crystal & space group & case & functional & remark & result \\
\hline
InGaZnO4 & No. 10 & interstitial O, ordered-cation model, N↑ − N↓ equivalent to 0 μB at q = +2 and 1 μB at q = +1 & HISS & from an extrapolated curve; such values missed their lab check & lattice relaxation energy in charge state +2, starting from the relaxed structure of charge state +1 2.81 eV; lattice relaxation energy in charge state +1, starting from the relaxed structure of charge state +2 4.99 eV \\
GaSb & F-43m & Ge on Ga's site at the antiphase boundary on (110), charge +1, relative to its site in the bulk & PBEsol on rescaled r²SCAN geometries (VASP) & not checked against measurements & site energy at 1.0 Å from the fault center with 1 Ga and 3 Sb neighbors -0.232 eV; site energy ΔE for 4-fold Sb coordination, 3.3 Å from the central plane of the planar defect 0.012 eV \\
rhombohedral Sb2Te3 & - & Ge on the Sb site & r²SCAN+rVV10 with HSE06 band edges & this method missed its lab check & upper limit of the stable charge-state range 0.00 e; lowest charge state that is stable -1 e \\
otherwise clean Si(001)-2×1 & - & reaction Si2H5* → SiH2* + SiH3* (decomposition of an adsorbed fragment; the group's SiH3 moves to a surface Si atom that is three or more bonds from its site, and its Si atom bonds to a surface Si atom that is bonded to its site) at neighbouring atoms of two dimers in one row (Si-Si2H5 and Si-H), 2.36 nm² cell & r²SCAN+rVV10 & not checked against measurements; a bare dimer is flat rather than buckled in some state; its electronic state is in doubt & reaction energy to the product, at the best site found -1.08 eV \\
a-Ga-Zn-O (Ga:Zn = 1:5) containing an H_i defect & - & sample #7, 150 atoms & DD-PBE0 + transition-state theory with r²SCAN prefactors & a learned potential made the glass; the activation energy is too high, to judge by measurements & base-10 logarithm of the defect diffusivity in cm²/s at 300 °C, Fermi energy at the conduction band edge, with trapping at charge -1 -13.2; base-10 logarithm of the defect diffusivity in cm²/s at 400 °C, Fermi energy at the conduction band edge, with trapping at charge -1 -11.4 \\
adsorbed CH2 on Al-terminated Al3Ti(110) & - & - & optB88-vdW//rev-vdW-DF2 & the same calculation in rev-vdW-DF2 missed its lab check & formation energy w.r.t. CH4(g) + H2(g) 0.77 eV \\
bare NiSi(010), in the setting Pnma, whose b is the shortest axis versus amorphous SiO2 with 4.1 OH per nm² & - & initial uptake of tricarbonyl(trimethylenemethane)ruthenium after the inhibitor (dimethylamino)trimethylsilane (100 Pa; a layer with a one-molecule gap in each cell wherever it stays, which leaves NiSi(010) with none), p_precursor = 10 Pa & transition-state theory on rev-vdW-DF2//r²SCAN+rVV10 (no better than guessing on published processes) & this method missed its lab check on sticking probabilities; first steps on ideal surfaces, not a film's selectivity; one patch of a glass that a learned potential made; the reference surface relaxed to a lower form; the slab has a lower form; this approach missed its lab check on selectivity; uptake on NiSi(010) may be too high; uptake on SiO2 is rough & decades of uptake selectivity, NiSi(010) over SiO2, at 150 °C 20.1 \\
the reaction SiClF2* → SiClF* + F* on Si-terminated NbSi2(10-12) & - & - & harmonic transition-state theory on rev-vdW-DF2 & this method missed its lab check on barriers & log10 of the forward rate constant in s⁻¹ at 200 °C 9.9; log10 of the forward rate constant in s⁻¹ at 300 °C 10.4; log10 of the forward rate constant in s⁻¹ at 400 °C 10.7; log10 of the reverse rate coefficient in s⁻¹ per surface site at 300 °C, for unit coverages of the reacting species 12.3 \\